Computed values

* gas-phase reaction Mo(cyclo[CH2CHCHCHCHCHCH])(CO)2 + SiH3NHSiH3 → MoH(cyclo[CH2CHCHCHCHCHCH])(N(SiH3)2)(CO)2, second reactant: a molecular model of an imide bridge; surface modeled: silicon nitride: transition-state theory with Eckart tunneling on ωB97M-V//ωB97X-D3(BJ) (remark: not checked against measurements) log₁₀[k_∞(100 °C)/(cm³ molec⁻¹ s⁻¹)] -16.5, log₁₀[k_∞(200 °C)/(cm³ molec⁻¹ s⁻¹)] -16.4, log₁₀[k_∞(300 °C)/(cm³ molec⁻¹ s⁻¹)] -16.3, log₁₀[k_∞(400 °C)/(cm³ molec⁻¹ s⁻¹)] -16.2
* Ir(acac)(cod) + SiH₄ → IrH(SiH₃)(acac)(cod) (oxidative addition, gas phase), acac: acetylacetonate, cod: 1,5-cyclooctadiene: transition-state theory with Eckart tunneling on PW6B95-D3(BJ)//ωB97X-D3(BJ) (remark: the same calculation in ωB97M-V missed its lab check on rates; may be far slower at low pressure) log₁₀[k_∞(100 °C)/(cm³ molec⁻¹ s⁻¹)] -18.0, log₁₀[k_∞(200 °C)/(cm³ molec⁻¹ s⁻¹)] -17.1, log₁₀[k_∞(300 °C)/(cm³ molec⁻¹ s⁻¹)] -16.5, log₁₀[k_∞(400 °C)/(cm³ molec⁻¹ s⁻¹)] -16.0
* bimolecular gas-phase exchange SiHCl₃ + AlI₃ → SiCl₃I + AlHI₂: transition-state theory with Eckart tunneling on PBE0-D3(BJ)//ωB97X-D3(BJ) (remark: not checked against measurements) log₁₀[k_∞(100 °C)/(cm³ molec⁻¹ s⁻¹)] -26.1, log₁₀[k_∞(200 °C)/(cm³ molec⁻¹ s⁻¹)] -23.8, log₁₀[k_∞(300 °C)/(cm³ molec⁻¹ s⁻¹)] -22.4, log₁₀[k_∞(400 °C)/(cm³ molec⁻¹ s⁻¹)] -21.3
* gas-phase oxidative addition MoCp2 + Si2H6 → Mo(SiH3)2Cp2: transition-state theory with Eckart tunneling on PBE0-D3(BJ)//ωB97X-D3(BJ) (remark: the same calculation in ωB97M-V missed its lab check on rates; needs a change of spin, so may be far slower; may be far slower at low pressure; a path in another spin may be far faster) triplet-channel log₁₀[k_∞(100 °C)/(cm³ molecule⁻¹ s⁻¹)] -19.7, triplet-channel log₁₀[k_∞(200 °C)/(cm³ molecule⁻¹ s⁻¹)] -18.6, triplet-channel log₁₀[k_∞(300 °C)/(cm³ molecule⁻¹ s⁻¹)] -17.9, triplet-channel log₁₀[k_∞(400 °C)/(cm³ molecule⁻¹ s⁻¹)] -17.3
* the gas-phase silylation AlH(CH3)2 + Si2H6 → AlH(SiH3)(CH3) + SiH3CH3: transition-state theory with Eckart tunneling on ωB97M-V//ωB97X-D3(BJ) (remark: not checked against measurements) log₁₀[k_∞(100 °C)/(cm³ molec⁻¹ s⁻¹)] -34.2, log₁₀[k_∞(200 °C)/(cm³ molec⁻¹ s⁻¹)] -30.1, log₁₀[k_∞(300 °C)/(cm³ molec⁻¹ s⁻¹)] -27.5, log₁₀[k_∞(400 °C)/(cm³ molec⁻¹ s⁻¹)] -25.5
* the gas-phase reaction HN(CH3)2 + SiH(NH2)3 → H2 + Si(NH2)3(N(CH3)2), second reactant: a molecular model of a hydride on nitride; surface modeled: silicon nitride: transition-state theory with Eckart tunneling on PBE0-D3(BJ)//ωB97X-D3(BJ) (remark: not checked against measurements) log₁₀[k_∞(100 °C)/(cm³ molec⁻¹ s⁻¹)] -29.1, log₁₀[k_∞(200 °C)/(cm³ molec⁻¹ s⁻¹)] -26.3, log₁₀[k_∞(300 °C)/(cm³ molec⁻¹ s⁻¹)] -24.4, log₁₀[k_∞(400 °C)/(cm³ molec⁻¹ s⁻¹)] -23.1
* the gas-phase addition OsO4 + SiH4 → OsO2(SiH3O)(OH): transition-state theory with Eckart tunneling on CCSD(T)//ωB97X-D3(BJ) (remark: not checked against measurements; may be far slower at low pressure; its basis overbinds saddles with such heavy atoms, so the barrier is probably too low) log₁₀[k_∞(100 °C)/(cm³ molec⁻¹ s⁻¹)] -22.8, log₁₀[k_∞(200 °C)/(cm³ molec⁻¹ s⁻¹)] -20.6, log₁₀[k_∞(300 °C)/(cm³ molec⁻¹ s⁻¹)] -19.1, log₁₀[k_∞(400 °C)/(cm³ molec⁻¹ s⁻¹)] -18.0
* bimolecular gas-phase exchange SiH(CH₃)₃ + Si₂H₆ → SiH₂(CH₃)₂ + CH₃SiH₂SiH₃: transition-state theory with Eckart tunneling on PW6B95-D3(BJ)//ωB97X-D3(BJ) (remark: not checked against measurements) log₁₀[k_∞(100 °C)/(cm³ molec⁻¹ s⁻¹)] -53.9, log₁₀[k_∞(200 °C)/(cm³ molec⁻¹ s⁻¹)] -45.7, log₁₀[k_∞(300 °C)/(cm³ molec⁻¹ s⁻¹)] -40.3, log₁₀[k_∞(400 °C)/(cm³ molec⁻¹ s⁻¹)] -36.5